Simulation summary

Calculations on boron moving along Si(I)–Si(I)–O at the interface between (110) silicon and SiO2 (model A, entry 29 with Si–Si distance of 2.38 Å and Si–O–Si angle of 143°) with HSE06 (CP2K, on relaxed structures) yield a final-state energy relative to the initial state of the hop of -0.0458 eV and a hopping barrier of 1.18 eV.

With r2SCAN (VASP, on a learned potential's structure), we obtain for Si migration along the Si⁰–Si²⁺–O path at the Si(001)/SiO2 interface under +1.4% strain (model B, entry 46, Si–Si = 2.34 Å, ∠Si–O–Si = 150°) a final-state energy relative to the initial state of the hop of -0.847 eV and a hopping barrier of 0.297 eV.

Calculations on the O jump along Si(0)-Si(2+)-O in model B of the SiO2/Si(001) interface (entry 46, with Si-Si bond length 2.34 Å and Si-O-Si bond angle 150°) with PET-MAD (a learned potential) yield a final-state energy relative to the initial state of the hop of 5.46 eV and a hopping barrier of 5.86 eV.

Calculations on C hopping along Si⁰-Si³⁺-O at a Si(110)/SiO2 interface, model A (entry 62: Si-Si 2.34 Å, Si-O-Si 150°) at -2.5% strain with PET-MAD (a learned potential) yield a final-state energy relative to the initial state of the hop of 3.44 eV and a hopping barrier of 3.73 eV.